DFT results

| Formula | Space group | Case | Theory | Result | experiment |
|---|---|---|---|---|---|
| Ga<sub>2</sub>PBi | I-42d | - | PBEsol | calculated density 6.283 g/cm³; mean nearest-neighbor separation 2.463 Å; cell parameter a 5.887 Å; unit-cell parameter c 11.57 Å; ⟨d⟩ from the Bi site to its 4 NNs 2.711 Å | - |
| zinc-blende GaSb | F-43m | +1% biaxial strain in the (001) plane | PBEsol | calculated density 5.519 g/cm³; mean nearest-neighbor separation 2.655 Å; shortest center-to-vertex distance in the Ga coordination polyhedron 2.655 Å; longest center-to-vertex distance in the Ga coordination polyhedron 2.655 Å; strain component in the direction normal to (001) -0.902 % | unstrained GaSb (zincblende, F-43m): density = 5610 kg/m³, or 5.61 g/cm³ (298 K) |
| TiWN<sub>2</sub> | P-6m2 | - | PBEsol | calculated density 11.08 g/cm³; mean nearest-neighbor separation 2.139 Å; cell parameter a 2.842 Å; unit-cell parameter c 5.565 Å; ⟨d⟩ from the W site to its 6 NNs 2.127 Å | - |
| WSi3C4 | P3m1 | - | r²SCAN | calculated density 5.978 g/cm³; mean nearest-neighbor separation 1.903 Å; cell parameter a 3.091 Å; unit-cell parameter c 10.62 Å; ⟨d⟩ from the W site to its 4 NNs 2.046 Å | - |
| HfC2 | P6/mmm | - | PBEsol | calculated density 11.98 g/cm³; mean nearest-neighbor separation 2.037 Å; cell parameter a 3.181 Å; unit-cell parameter c 3.201 Å; ⟨d⟩ from the C site to its 3 NNs 1.837 Å | - |
| ReB<sub>2</sub> | R-3m | - | PBEsol | calculated density 13.07 g/cm³; mean nearest-neighbor separation 1.910 Å; cell parameter a 2.957 Å; ⟨d⟩ from the Re site to its 10 NNs 2.326 Å | ReB2 (P63/mmc): density = 12.7 g/cm³ |
| Na<sub>4</sub>H<sub>3</sub>F | Pm-3m | - | PBEsol | calculated density 1.780 g/cm³; mean nearest-neighbor separation 2.369 Å; cell parameter a 4.738 Å; average distance between F and its 6 nearest neighbours 2.369 Å; average distance between H and its 6 nearest neighbours 2.369 Å | - |
| Ti3SiCN3 | P4mm | - | r²SCAN | calculated density 5.050 g/cm³; mean nearest-neighbor separation 1.986 Å; cell parameter a 2.982 Å; unit-cell parameter c 8.349 Å; ⟨d⟩ from the Si site to its 6 NNs 2.033 Å | - |